Simulation summary

r2SCAN meta-GGA gives rhombohedral RuPt4 (space group R-3m, rhombohedral) an interband ε2 (3 eV) of 12 and an interband ε2 (5 eV) of 4.9.

r2SCAN meta-GGA predicts that orthorhombic Sr2Zn3Ga5 (space group Ibam, orthorhombic) has a bulk modulus of 59 GPa.

r2SCAN+rVV10 predicts that C27H20Br2O3 (space group P1) has an energy above hull of 210 meV/atom, a cohesive energy of 5.21 eV/atom and a density of 1.68 g/cm³.

r2SCAN meta-GGA predicts that anti-ThCr2Si2-type La2BiO2 has a mean Bader charge (La) of 1.96 e, a mean Bader charge (Bi) of -1.21 e and a mean Bader charge (O) of -1.36 e.

r2SCAN meta-GGA gives LaYInAl (space group P4mm) a field gradient Vzz (La) of -4.25 ×10²¹ V/m², a field gradient's asymmetry (La) of 0.00, a quadrupole coupling size (La) of 21.2 MHz, a highest NQR line (La) of 4.54 MHz, a field gradient Vzz (Y) of 1.91 ×10²¹ V/m² and a field gradient's asymmetry (Y) of 0.00.

r2SCAN+U predicts that tetragonal Ca2CrNbO6 (space group I4/m, tetragonal) has an electrons per atom (filled shells, Cr 3d) of 4.1, a band centre from the valence band top (filled shells, Cr 3d) of -2.44 eV, an electrons per atom (filled shells, Nb 4d) of 2.6, a band centre from the valence band top (filled shells, Nb 4d) of -4.90 eV, an electrons per atom (filled shells, O 2p) of 5.1 and a band centre from the valence band top (filled shells, O 2p) of -3.37 eV.

r2SCAN meta-GGA gives orthorhombic La2RuRh4B4 (space group Fmmm, orthorhombic) a states at the Fermi level of 0.15 per eV per atom.

HSE06 hybrid DFT gives MgHPO3·6H2O (space group R3) a calculated band gap of 7.5 eV.

r2SCAN+SOC gives orthorhombic CsNaTiO3 (space group Cmcm, orthorhombic) a valence spin splitting of 0.00 meV, a valence spin splitting coefficient α of 0.00 eV Å, a conduction spin splitting of 0.00 meV and a conduction spin splitting coefficient α of 0.00 eV Å.

r2SCAN meta-GGA predicts that orthorhombic Ca6Au5As (space group Immm, orthorhombic) has an interband ε2 (3 eV) of 7.9 and an interband ε2 (5 eV) of 5.5.

r2SCAN+U+rVV10 gives rhombohedral K2PbMnI6 (space group R-3, rhombohedral) a hole mass (in the ab plane) of 3.5 m_e and a hole mass (along c) of 2.9 m_e.

r2SCAN meta-GGA predicts that tetragonal FePd14Al (space group P4/mmm, tetragonal) has a magnetisation of 0.32 T and a spin polarisation at Fermi level of -43 %.

r2SCAN+U+rVV10 predicts that monoclinic VO2Te (space group C2/m, monoclinic) has a width of hyperbolic range of 2.97 eV and a mean interband ε2 from 800 to 2500 nm of 2.4.

r2SCAN+rVV10 predicts that rhombohedral BaThSb2 (space group R-3m, rhombohedral) has a band centre from the valence band top (filled shells, Sb 5s) of -8.28 eV, an electrons per atom (filled shells, Sb 5p) of 4.2 and a band centre from the valence band top (filled shells, Sb 5p) of -1.48 eV.

r2SCAN meta-GGA gives hexagonal LaCu3Ga2 (space group P63/mmc, hexagonal) an interband ε2 (3 eV) of 10 and an interband ε2 (5 eV) of 8.1.

r2SCAN meta-GGA predicts that tetragonal ScCuAs2 (space group P4/nmm, tetragonal) has a resistivity times mean free path along worst axis of 128 ×10⁻¹⁶ Ω m².